First-principles data

Within BLYP, TlGaCl3F3 (space group P1) (remark: doubtful) is found to have a directionally averaged hole effective mass (harmonic mean) of 1.209 m_0.
ordered Rb0.5Na0.5LiTe (space group P4mm) was studied in GGA-PBEsol (remark: doubtful), where its directionally averaged hole effective mass (harmonic mean) equals 0.744 m_0.
Within HSE06, Rb2PdF3Br (space group Amm2) (remark: doubtful) is found to have a directionally averaged hole effective mass (harmonic mean) of 1.895 m_0.
Within GGA-PBEsol, ordered MgBiS2I0.5Br0.5 (space group Cm) (remark: doubtful) is found to have a directionally averaged hole effective mass (harmonic mean) of 0.800 m_0.
Within SCAN+rVV10, TaSe2H (space group R3m) is found to have a directionally averaged hole effective mass (harmonic mean) of 0.952 m_0.
Within LDA, ordered In0.25Al0.75As0.25P0.25Sb0.5 (space group Cm) is found to have a directionally averaged hole effective mass (harmonic mean) of 0.214 m_0 and a highest Γ-point phonon frequency of the simulation cell of 380.7 cm-1.
ordered Cs0.5Rb0.5Li2As0.5P0.5 (space group Pmm2) was studied in rVV10+SOC (remark: doubtful), where its directionally averaged hole effective mass (harmonic mean) equals 0.430 m_0.
Within r²SCAN, Tl2CdPbBr6 (space group R3) is found to have a directionally averaged hole effective mass (harmonic mean) of 1.037 m_0.